First-principles data

Crystal & Space group & System & Theory & Largest principal value of the lattice thermal conductivity tensor at 300 K (HSE06, phonon BTE) [W/m-K] & Average isotopically pure lattice thermal conductivity at 300 K (BTE, HSE06) [W/m-K] & Γ$_{4ph}$/Γ$_{total}$ of heat-carrying modes (300 K, BTE, HSE06) [%] & HSE06 BTE mean free path Λ$_{50}$ at 50% thermal conductivity accumulation at 300 K [nm] & Lattice thermal conductivity κ$_{a}$ at 300 K (Boltzmann transport, HSE06 hybrid functional) [W/m-K] & b-axis lattice thermal conductivity at 300 K (HSE06, phonon BTE) [W/m-K] \\
\hline
Pb$_{2}$TiO$_{6}$ & P4$_{2}$/mnm & temperature: 300 & HSE & 6.26 & 6.25 & 7.5 & 20.0 & 6.21 & 6.21 \\
chalcopyrite BeSiN2 & I-42d & temperature: 300 & HSE & 216.71 & 198.40 & 2.0 & 187.0 & 175.97 & 175.97 \\